DFT results

According to HSE06, a (10-10)-oriented film of La₂PdAl₆ (slab thickness of about 10 Å, indexed in the ordered cell, Al atoms nearest the surface replaced with In) has a work function of 3.34 eV. According to mBEEF, Sc₂₀TaGe₁₁ (Amm2, orthorhombic) has a density of states within about 0.4 eV of the Fermi level of 0.656 states/eV per atom. At the r2SCAN level, MoPd₂Ge₃ (Pmc2₁, orthorhombic) shows a formation energy of -0.33 eV per atom. At the r2SCAN level, the (100) face of Cd₂HgTe₃ (Pmn2₁, orthorhombic) (4.6 Å thin film) shows a surface energy of 0.19 J/m². According to TM, a neutral Sr vacancy in Sr2OsO6 (P-3) (27-atom cell, from the pure elements) (remark: doubtful: it includes the strain energy of another functional's geometry) has a formation energy of 7.71 eV. According to PET-OMat-S (machine-learned potential), the (001) face of MnRu₃ (Pmmn, orthorhombic) (9.2 Å thin film) has a surface energy of 2.61 J/m². According to r2SCAN+rVV10, neutral iron on the lanthanum site (Fe_{La}) in La₂FeZnO₆ (R-3, rhombohedral) (calculated in a cell of 40 atoms) has a net spin moment of the cell of 21 μB and a largest spin moment on one atom of 4.014 μB. According to r2SCAN+rVV10, the (11-20) face of In₄AlN₃P₂ (R3m, rhombohedral) (3.7 Å thin film) has an ionization energy of 5.37 eV. At the BLYP level, a neutral strontium vacancy (V_{Sr}) (14-fold site) in Sr₃CaZn₂ (P4/mmm, tetragonal) (24-atom supercell, referenced to the pure elements) (remark: doubtful: it includes the strain energy of another functional's geometry) shows a formation energy of 1.73 eV. According to PBEsol, a two-dimensional crystal of NiSe₂ has an ionization energy of 4.95 eV. According to HSE06, InAl₂PSb₂ (Imm2, orthorhombic) has a lattice constant a of 4.302 Å, a lattice constant b of 12.78 Å, a lattice constant c of 6.069 Å, a density of 4.410 g/cm³, a mean distance to the nearest neighbour of 2.503 Å and a mean distance from In to its 4 nearest neighbours of 2.708 Å. At the mBEEF level, Mg₂Hf₂Pt₄SbAs₃ (C2, monoclinic) (remark: doubtful: it includes the strain energy of another functional's geometry) shows an energy of mixing from MgHfPt2Sb2 and MgHfPt2As2 in the I-42d structure of 13.49 meV/atom. According to LDA, a two-dimensional crystal of H₃CdSI₃ (P1, triclinic) (2L) has a hole mass (harmonic mean over directions) of 1.355 m_e. According to BLYP, the (110) face of Sc₂PdZn₆ (C2/m, monoclinic) (9.5 Å thin film) has a work function of 3.21 eV. According to LDA, CdAg₅Al₁₀ (Cm, monoclinic) (two solute atoms near each other) (remark: doubtful: it includes the strain energy of another functional's geometry) has an interaction energy of the pair (negative for attraction) of -0.184 eV. At the PBEsol level, the (110) face of V₄W₃Cr (P4/mmm, tetragonal) (8.5 Å thin film) shows a density of states within about 0.2 eV of the Fermi level of 1.000 states/eV per atom. According to vdW-DF2, YNbSi (I4/mmm) has a density of states within about 0.2 eV of the Fermi level of 1.151 states/eV per atom. At the LDA level, Te substituting for Sb in Y4As3Sb (Cmmm) (1 in 4) (remark: doubtful: it includes the strain energy of another functional's geometry) shows a substitution energy of -1.09 eV. According to r2SCAN, a neutral Ga-on-Os antisite in OsGa2 (Fddd) (36-atom cell) has a mean outward shift of the defect site's first shell of neighbours of 0.037 Å and a largest shift of a host atom of 0.053 Å. At the r2SCAN level, yttrium substituting for niobium (Y_{Nb}) in A15 Nb₃Ge (Pm-3n, cubic) (on 1 of 24 sublattice sites) shows a lattice constant a of 5.178 Å, a mean distance from the doped site to its 14 nearest neighbours of 3.090 Å and a change in volume per atom of 1.851 %. At the r2SCAN level, LaRuIn₅ (P4/mmm, tetragonal) shows a lattice constant a of 4.699 Å and a lattice constant c of 7.683 Å. According to HISS, the (11-20) face of CoAuIn₃ (P3m1, trigonal) (6.7 Å thin film) (remark: doubtful: it includes the strain energy of another functional's geometry) has a surface energy of 0.98 J/m². At the r2SCAN level, zinc substituting for niobium (Zn_{Nb}) in B-Nb₂O₅ (C2/c, monoclinic) (on 1 of 8 sublattice sites) shows a net spin moment of the cell of 3 μB and a largest spin moment on one atom of 1.221 μB. According to optB86b-vdW, a sheet of Hf2SnSe6 (C2/m) (2 layers) has an electron affinity of 5.53 eV.